PBE run on CuTiO2 (R-3m), (11-20) surface, 4.4 Å film finished: work function = 3.5 eV
PBEsol run on Pt3Au (C2/c), (001) surface, 6.9 Å film finished: work function = 5.8 eV
PBEsol run on orthorhombic PdHfSi (001) (Pnma, #62), 7.5 Å thick layer finished: work function = 4.0 eV
PBE run on InS, Sb substituting for S in a sheet, 25% Sb (remark: doubtful) finished: work function = 6.1 eV
PBE run on Pd3Pt2, (100) slab, roughly 8 Å in thickness, a {211} face of the cubic parent, outermost palladium substituted with nickel finished: work function = 5.1 eV
r2SCAN run on tetragonal Ru2LaP2 (101) (I4/mmm, #139), 3.8 Å thick layer finished: work function = 4.4 eV
PBEsol run on orthorhombic ordered PtGe0.5Si0.5 (100) (Pmma, #51), 7.3 Å thick layer finished: work function = 5.0 eV
LDA run on orthorhombic VTiGe2Si2 (110) (F222, #22), 4.1 Å thick layer finished: work function = 4.5 eV
BLYP run on hexagonal LuS (10-10) (P63/mmc, #194), 15.7 Å thick layer finished: work function = 3.3 eV
PBEsol run on PtSe2, As incorporated on the Se sublattice in a sheet, substituted fraction x = 1/24 (remark: doubtful) finished: work function = 5.4 eV
r2SCAN run on eta-Sn4Au (110) (Ccce, #68), 8.5 Å thick layer finished: work function = 4.2 eV
LDA run on monoclinic ordered Zr0.5Ti0.5GeSi (100) (C2, #5), 6.5 Å thick layer finished: work function = 4.1 eV
PBEsol run on monoclinic Ga4Ru3 (001) (C2/m, #12), 14.3 Å thick layer finished: work function = 4.3 eV
PBE run on TaMo (Cmmm), (100) surface, 9.6 Å film finished: work function = 3.9 eV
PBE run on Co (Fm-3m), (001) surface, 8.8 Å film finished: work function = 4.6 eV; vs observed: Co (fcc, Fm-3m): work function = 5 eV
PBE run on beta-MnO2 (001) (P42/mnm, #136), 5.8 Å thick layer (remark: not the ground state) finished: work function = 5.8 eV; vs observed: MnO2 (β, P42/mnm): work function = 5.38 eV (pyrolytic, high vacuum after heat treatment)
PBE run on Sr2CuO4 (I4/mmm), (001) surface, 6.2 Å film finished: work function = 3.8 eV
PBE run on AgLi, (001) slab, approx. thickness 9 Å, Zn instead of the outermost Ag finished: work function = 3.2 eV
PBE run on Ge3Si3P4As2, Se incorporated on the As sublattice (next to 2 Ge and 1 Si) in a sheet, substituted fraction x = 1/6 (remark: doubtful) finished: work function = 3.9 eV
PBE run on FeCoB (Fmmm), (110) surface, 5.4 Å film finished: work function = 4.4 eV
PBE run on C16 NiZr2 (101), 10.2 Å thick layer finished: work function = 3.5 eV
LDA run on monoclinic FeKSe2 (001) (C2/c, #15), 7.8 Å thick layer (remark: not the ground state) finished: work function = 4.5 eV
PBE run on CuSi2P3 (P3m1), (11-20) surface, 5.6 Å film finished: work function = 5.1 eV
RPBE run on Ru3Ga (P63/mmc), (0001) surface, 4.4 Å film finished: work function = 4.7 eV